First-principles data

[r²SCAN+D3(BJ)] SNF3 (Pnma), P = 6 GPa: reciprocal of the direction-averaged inverse hole effective mass = 1.938 m_e
[DFT-PBEsol] Mg3BaO4 (Cmmm) (remark: doubtful): reciprocal of the direction-averaged inverse hole effective mass = 1.040 m_e
[DFT-PBEsol] Be3PbS3Se (Pmm2) (remark: doubtful): reciprocal of the direction-averaged inverse hole effective mass = 0.503 m_e
[DFT-PBEsol] B6P5As (Cm), under +1.12% shear between [001] and [010]: reciprocal of the direction-averaged inverse hole effective mass = 0.273 m_e, E(ε) − E(0) = 0.762 meV/atom, shear stress σs = 1.812 GPa